{"formula": "Ba2CaO6Se", "sg": "Fm-3m, no. 225", "xc": "DFT (LDA)", "Hill-averaged shear modulus GH [GPa]": 84.76, "E_Hill [GPa]": 209.5, "elastic modulus C11 [GPa]": 260.1, "elastic modulus C12 [GPa]": 68.22, "elastic modulus C44 [GPa]": 78.05}
{"formula": "CuAl2-type AgIn2", "case": "+0.75% axial strain in the [001] direction", "xc": "DFT-r2SCAN", "calculated VBM–CBM gap [eV]": 0.00, "lab value": "unstrained AgIn2 (C16, I4/mcm): band gap = 0 eV (a metal, no gap)"}
{"formula": "AsTe", "sg": "Fm-3m", "case": "+1% uniaxial strain along [001], other dimensions held", "xc": "PBEsol+SOC", "density of states within about 0.2 eV of the Fermi energy [states/eV per atom]": 0.511, "⟨vF⟩ [10⁵ m/s]": 15.00, "E(ε) − E(0) [meV/atom]": 1.113, "uniaxial tensile stress (negative in compression) [GPa]": 1.435}
{"formula": "C4H12I4N2", "sg": "P-1, no. 2", "xc": "DD-RSH-CAM", "calculated direct band gap [eV]": 3.562}
{"formula": "NaAlSiO4", "sg": "I-4", "xc": "DFT-PBEsol", "wavenumber of the lowest-lying optical phonon at the Brillouin zone centre (negative if imaginary) [1/cm]": 133.4, "average high-frequency dielectric constant": 2.414, "long-wavelength refractive index n∞ averaged over polarisation directions": 1.554, "signed birefringence (nε − nω)": 0.010, "lab value": "NaAlSiO4 (carnegieite): size of the birefringence = 0.004 (single crystal, at 589 nm); NaAlSiO4 (nepheline, P63): refractive index = 1.537 (at 589 nm)"}
{"formula": "AsS", "sg": "P-3m1, no. 164", "xc": "HSE06+D3(BJ)", "calculated direct band gap [eV]": 0.374}
{"formula": "C7H3F2N", "sg": "P2_1/m, no. 11", "xc": "HSEsol", "calculated VBM–CBM gap [eV]": 4.33}
{"formula": "Fe6Ga2N", "sg": "P4/mmm, no. 123", "case": "(001)-plane biaxial strain: +0.8%", "xc": "DFT-PBEsol", "density of states within about 0.2 eV of the Fermi energy [states/eV per atom]": 0.785, "spin polarization near the Fermi level [%]": -37.67, "maximum spin magnetic moment on a single atom [Bohr magnetons]": 2.231, "E(ε) − E(0) [meV/atom]": 1.136, "average in-plane stress (σxx + σyy)/2 (tensile > 0) [GPa]": 1.861}
{"formula": "CdRb2SnTe4", "sg": "I-42m, no. 121", "xc": "AK13", "orientationally averaged effective hole mass (harmonic average) [m₀]": 1.094}
{"formula": "HfSn2S6", "case": "sheet, +1.2% biaxial strain in its plane", "xc": "SCAN", "calculated VBM–CBM gap [eV]": 1.38}
{"formula": "N2PbSiTi4", "sg": "P2/m, no. 10", "xc": "TM", "calculated VBM–CBM gap [eV]": 0.00}
{"formula": "Fe4NiPt3", "sg": "C2/m, no. 12", "xc": "PET-OMat-S (machine-learned potential)", "Hill-averaged shear modulus GH [GPa]": 84.30, "E_Hill [GPa]": 217.7, "Hill-averaged Poisson ratio": 0.291, "longitudinal wave velocity of the polycrystalline aggregate [km/s]": 4.599, "aggregate shear-wave velocity VS [km/s]": 2.497, "elastic Debye temperature θD [K]": 349.9}